{"compound": "Co5Al4Ge", "space_group": "P4/mmm", "method": "DFT-r2SCAN", "energy of formation [eV/atom]": -0.41}
{"compound": "Ru2VSi", "space_group": "Fm-3m", "method": "DFT-r2SCAN", "elastic constant (C11) [GPa]": 487, "elastic constant (C12) [GPa]": 168, "elastic constant (C44) [GPa]": 143}
{"compound": "Rh2ZnIn", "space_group": "P4/mmm", "method": "DFT-r2SCAN", "elastic constant (C11) [GPa]": 262, "elastic constant (C12) [GPa]": 142, "elastic constant (C13) [GPa]": 144, "elastic constant (C33) [GPa]": 273, "elastic constant (C44) [GPa]": 98.8, "elastic constant (C66) [GPa]": 102}
{"compound": "LaNiO2", "space_group": "P4/mmm", "method": "DFT-HSE06", "calculated band gap [eV]": 0.00}